First-principles data

We ran DFT (r2SCAN) on an O atom (bonded to 1 In and 2 Ga at 1.82 to 2.27 Å) in amorphous oxide with a metal composition of In:Ga:Zn = 3:1:2 (no defects, quench #4) (remark: such values missed their lab check; a learned potential made the glass) and found that its ¹⁷O quadrupole coupling constant (C_Q) is 4.64 MHz and its quadrupolar asymmetry parameter ηQ is 0.78. When an O atom (bonded to 1 In, 1 Ga and 1 Zn; 2.97 Å from the defect) at interstitial H (charge +1; as a hydroxyl; nearest metals Ga at 2.5 Å, Zn at 2.6 Å, Zn at 2.6 Å, Ga at 2.7 Å and In at 2.7 Å) in amorphous oxide with a metal composition of In:Ga:Zn = 1:1:2 is calculated with HSE06 on r2SCAN geometries (remark: such values missed their lab check; a learned potential made the glass), the ¹⁷O quadrupole coupling constant (C_Q) is 5.21 MHz. When a Ga atom (bonded to 5 O; 3.24 Å from the defect) at interstitial H (charge -1; as a hydroxyl; nearest metals Ga at 2.4 Å, Zn at 2.4 Å, Zn at 2.7 Å, Zn at 3.1 Å and Zn at 3.2 Å) in amorphous Ga-Zn-O with Ga:Zn = 1:1 is calculated with HSE06 on r2SCAN geometries (remark: such values missed their lab check; a learned potential made the glass; metals trap two of the electrons, and in HSE06 such forms are almost never as stable as charge +1; includes a lasting rearrangement of the glass; the sign means little, as η is near 1), the ⁷¹Ga C_Q is -14.9 MHz. When HCl/hydroxylated β-Ga2O3(010) (HCl coverage 2.9 nm⁻², initial terminal OH 5.8 nm⁻², initial bridging OH 5.8 nm⁻²) (A = 1.37 nm² per surface cell) is calculated with RPBE//r2SCAN+rVV10, the vacuum-level shift ΔE_vac from the unmodified surface, with the slab-interior potential as reference is 0.41 eV. When a Zr atom (bonded to 7 O at 2.02 to 2.31 Å; 2.2 Å from the defect's centre; 6.3 Å into the orthorhombic Hf0.5Zr0.5O2 from the interface) at an O vacancy (charge +2; 5.7 Å into the orthorhombic Hf0.5Zr0.5O2 from the interface) in a stack of orthorhombic Hf0.5Zr0.5O2(100) on amorphous SiO2 is calculated with r2SCAN ΔSCF on HSE06 geometries (remark: atoms' shifts narrowly missed their lab check; one small model of the interface; the alloy is an ordered stand-in; atoms move off their sites; the defect has rebonded away from its first site), the Zr 3d chemical shift relative to the same atom in the absence of the defect is 0.38 eV. When pseudomorphic Ni on Ag(110) is calculated with RPBE (remark: the same calculation in r2SCAN+rVV10 missed its lab check on wetting), the energy change per atom on transferring metal from its unstrained bulk to monolayer 1 (negative when it wets) is 1.19 eV, the Δγ = (EML/sub − E_sub − N E_bulk)/A is 1.51 J m-2, the first-layer binding energy per atom with respect to isolated gas-phase atoms (positive if bound) is 2.95 eV and the subsurface burial energy of the first monolayer, per atom (negative if burial is favored) is -0.20 eV. We ran DFT (r2SCAN) on the Nb vacancy on Al/Nb-terminated D022 Al3Nb(112) (bulk-terminated surface) (remark: not checked against measurements; a lower path may exist; uses lower magnetic states in which it wasn't relaxed; an unusually large prefactor, for which the harmonic approximation is untested) and found that its Vineyard attempt frequency along [11-1] is 1900 THz. When Ir_Zr in monoclinic ZrO2 [#14] is calculated with hybrid DFT (HSE06) (remark: spin-orbit coupling matters here, and is left out; less sure for a partly filled d or f shell; the host's gap may be too narrow), the transition level ε(+/2+) measured from the VBM is 1.14 eV, the transition level ε(+/2+) measured down from the CBM is 4.12 eV, the transition level ε(0/+) measured from the VBM is 1.73 eV, the transition level ε(0/+) measured down from the CBM is 3.54 eV, the transition level ε(-/0) measured from the VBM is 2.61 eV and the transition level ε(-/0) measured down from the CBM is 2.66 eV. We ran r2SCAN+rVV10 on Si-doped antipolar orthorhombic Pbca HfO2 with 6.25% of the cation sites occupied by Si (in-plane cell vectors of the polar phase's (111) plane scaled by -2% biaxial strain, own orientation of lowest energy, one special quasi-random Hf30Si2O64 cell) (remark: not checked against measurements) and found that its shortest axis of the pseudocubic unit cell is 4.951 Å, its median of the three pseudocubic lattice parameters is 4.999 Å and its length of the longest pseudocubic cell edge is 5.162 Å. We ran RPBE//rev-vdW-DF2 on Ta(HF)(NH)F2/ε-TaN(10-11) (N-terminated surface) (remark: the same calculation in rev-vdW-DF2 missed its lab check; some starts fell apart, so it may be short-lived) and found that its formation energy taking Ta(s), HF(g), NH3(g) and H2(g) as the reference states is -4.55 eV. When a single N-for-O substitution in an amorphous InGaZnO4 model obtained by cooling at 270 K ps⁻¹ (at an O site with original Ga–O bonds of 1.83 and 1.99 Å and In–O bonds of 2.21 and 2.45 Å) is calculated with HISS (remark: a learned potential made the glass; not checked against measurements, and a related check on crystals missed; a single hole may be bound too weakly; one site in one model; may include the glass's own relaxation), the effective electron correlation energy (U) is 0.28 eV. We ran r2SCAN ΔSCF on r2SCAN+rVV10 geometries on a surface O atom (bonded to H and Zn, and to In of the adsorbate; donating an H bond to O; 0.5 Å above the adsorbate-free surface's top heavy atom) beside the adsorbed product of the step O-H* + InMe3 → O-InMe2* + CH4 on hydroxylated wurtzite ZnO(0001), with 5.6 bridging OH per nm² (coverage 0.92 per nm²) (remark: its lab check passed, but had no case like this; the slab has an unscreened polarization field; the product may have lower forms) and found that its O 1s XPS shift due to final-state effects, measured from the substrate's own peak is 0.99 eV.